compound & symmetry & case & theory & result \\
\hline
AsBePSn & Cc & (20-1)-oriented surface & r2SCAN & specific surface energy 0.91 J/m² \\
Ge2Os5Ti3 & R-3m & (11-20)-oriented surface & r2SCAN+rVV10 & work function 4.79 eV \\
Li2Mg2O3 & R-3m & - & DD-r2SCANH & theoretical band gap E_g 8.76 eV \\
Ni2TiSn & Fm-3m & (110) surface & RPBE & ΔE_H (RPBE) -0.72 eV; ΔE_N (RPBE) -1.39 eV; ΔE_H* − ΔE_N* (RPBE) 0.67 eV \\
As3Ge3K & C2/m & - & r2SCAN+rVV10 & magnetic moment 0.00 Bohr magnetons per atom \\
B4HfW2 & Immm & (114)-oriented surface & r2SCAN & work function 3.95 eV \\
Be2C2Si & Pmm2 & - & r2SCAN & magnetic moment 0.00 Bohr magnetons per atom \\
Sc2In2Hf2N3 & P-3m1 & - & r2SCAN & mass density 8.73 g/cc; E_compound − E_competing phases 114 meV atom⁻¹; atomisation energy per atom 5.86 eV/atom; D(E_F) 0.56 per eV per atom \\
four-layer Aurivillius Bi4O15SrTi4 & Cmc21 & - & HSE06 & theoretical direct band gap 4.17 eV \\
Hf4O37SZr16 & P1 & neutral point defect V_{Zr}, Zr-rich & r2SCAN & ΔE_f 0.60 eV \\
CsFeOsSc4Te2 & P4/mmm & - & r2SCAN & rigidity modulus 24 GPa; elastic modulus 59 GPa \\
BiO6ScTi & I4 & - & r2SCAN & weighted surface energy γ̄ (Wulff shape) 0.58 J/m²; Wulff area ratio A_{hkl}/A_total for the dominant form 70 %; Wulff shape flatness 1 \\
CaNiO3 & Pnma & - & r2SCAN & mass density 4.43 g/cc; E_compound − E_competing phases 7 meV atom⁻¹; atomisation energy per atom 4.97 eV/atom \\
HfMgSc2Te6 & P-31c & - & r2SCAN+rVV10 & mass density 5.94 g/cc; E_compound − E_competing phases 9 meV atom⁻¹; atomisation energy per atom 4.41 eV/atom \\
NiO4Sb & Cmmm & - & r2SCAN & max. atomic moment 1.00 μ_B; volume magnetization μ_0M 0.19 T; spin polarization ratio at the Fermi energy (absolute value) 100 %; min(E_non-FM) − E_FM 13 meV per magnetic atom \\
In2N7Ti6 & P-3m1 & neutral point defect V_{In}, In-rich & r2SCAN & ΔE_f 0.42 eV \\